First-principles data

Within r²SCAN, ZrTi2O3 [P-62m] is found to have a crystal density of 5.92 g/cm³, a cohesive energy of 6.72 eV/atom and a density of states at the Fermi level of 0.071 per eV per atom.
trigonal Ga3AsP2 [P3m1, trigonal] was studied in r²SCAN, where its atomic volume equals 21.1 A^3/atom.
Li4PCl [I41/a] was studied in r2SCAN+rVV10, where its calculated band gap E_g equals 2.42 eV.
rhombohedral Li3Cu2P2 (lithium copper phosphide) [R-3m, rhombohedral] was studied in PBEsol, where its formation enthalpy equals -0.49 eV/atom.
cubic TiSb12O20 [I23, cubic] was studied in r²SCAN, where its m_e* equals 1.01 m_0.
rhombohedral CaMgBr4 (calcium magnesium bromide) [R-3m, rhombohedral] was studied in HSE06, where its calculated smallest direct gap equals 5.40 eV.
Within r²SCAN, cubic LiMoP (lithium molybdenum phosphide) [F-43m, cubic] is found to have a calculated band gap E_g of 0.00 eV.
Within r2SCAN+rVV10, orthorhombic Cs2BiSb (cesium bismuth antimonide) [P212121, orthorhombic] is found to have a main component V_zz of the antimony EFG tensor of -42.37 10²¹ V/m², an EFG asymmetry parameter η at Sb of 0.49 and a position of the highest-frequency Sb-121 NQR line of 159.93 MHz.
Within r2SCAN+rVV10, monoclinic SbSeI [C2/m, monoclinic] is found to have a calculated difference between the minimum direct gap and the fundamental band gap of the freestanding monolayer of 0.15 eV, a monolayer ionization potential of 5.91 eV, a work function difference ΔΦ between the two faces of a free-standing layer of 0.00 eV, a calculated ΔE_g (free-standing 1L − bulk) of 0.31 eV and a net magnetic moment per unit area of a freestanding monolayer of 0 μB per nm².
Within linear response in PBEsol, hexagonal intermetallic YZn5 [P6/mmm, hexagonal] is found to have an electron-phonon coupling strength of 0.42.
Within r2SCAN+rVV10, orthorhombic SbAsO3 [Pnma, orthorhombic] (no spin) is found to have a formation enthalpy of -1.29 eV/atom.
orthorhombic La3Ge2Br3 [Cmcm, orthorhombic] was studied in the learned potential PET-MAD, at its own relaxed structure and not DFT's, where its volume after relaxation with a machine learning potential equals 28.88 A^3/atom, its formation energy ΔE_f with structures relaxed and evaluated by a machine-learned interatomic potential equals -1.573 eV/atom and its MLIP energy above competing phases (MLIP-relaxed structures) equals 100 meV/atom.
monoclinic Zn2P2S6 [C2/m, monoclinic] was studied in r2SCAN+rVV10, where its highest hole effective mass in any crystal direction equals 5.71 m_0, its energy separation between the highest and second-highest valence bands at the VBM k-point equals 0.74 eV, its minimum same-k energy spacing from the lowest conduction band to the next near the conduction band minimum equals 1.14 eV and its smallest energy separation to the next band among states near the valence band maximum equals 0.40 eV.
Within HSE06, RbKLuF5 [C2/m] is found to have a calculated band gap E_g of 8.50 eV.
trigonal Y2PBr2 [P-3m1, trigonal] was studied in r²SCAN, where its r2SCAN Drude plasma frequency averaged in the layer plane equals 4.15 eV.
Within HSE06, stannite Cu2HgSiTe4 [I-42m] is found to have a formation enthalpy of -0.24 eV/atom.
Within PBEsol, at 300 K with vibrations, monoclinic Cu3Ge4As7 [C2, monoclinic] is found to have a vibrationally corrected PBEsol equilibrium volume at 300 K of 21.49 A^3/atom.
Within r²SCAN, rhombohedral KTlF2 (potassium thallium fluoride) [R-3m, rhombohedral] is found to have a calculated band gap E_g of 3.88 eV.
trigonal Ca2GaSeBr5 [P3m1, trigonal] was studied in r2SCAN+rVV10, where its formation enthalpy equals -1.77 eV/atom.
Within optB86b-vdW, trigonal Ca2Ga2O2Se3 [P-3m1, trigonal] is found to have an atomic volume of 20.9 A^3/atom.
Within r2SCAN, of the electrons alone, at long wavelengths, ZnAl2O4 spinel [Fd-3m, cubic] is found to have an optical refractive index of 1.800 and a Δn of 0.000. In the lab, it shows a refractive index of 1.82 (gahnite, at 589 nm, natural mineral).
tetragonal intermetallic LuCoIn5 [P4/mmm, tetragonal] was studied in r²SCAN, where its crystal density equals 8.92 g/cm³, its energy above the lowest-energy combination of other phases equals 2 meV/atom, its cohesive energy equals 3.25 eV/atom and its density of states at the Fermi level equals 0.34 per eV per atom.
Within the Bethe-Salpeter equation (on r2SCAN's bands), KNaSO4 [P3m1] is found to have a Bethe-Salpeter binding energy E_b of the first singlet exciton of 1.382 eV, an energy difference ΔE between the first non-dark singlet state and the lowest singlet state of 73 meV and an exciton singlet–triplet splitting of 223.6 meV.
Within r2SCAN+rVV10, orthorhombic TlAuSe (thallium gold selenide) [Cmcm, orthorhombic] (remark: without LO-TO splitting) is found to have an ω_max(Γ) of 227 cm^-1.